{"compound": "H_i in low-density a-InGaZnO4 (ρ = 5.53 g/cm³)", "system": "charge -1, with H bonded to Zn at 1.60 Å, Zn at 2.04 Å, and 2.55 Å from the nearest O", "method": "r2SCAN", "remark": "a learned potential made the glass; this method's wavenumbers just missed their lab check", "highest harmonic wavenumber of H [cm-1]": 1671, "Bader charge of H [e]": -0.43}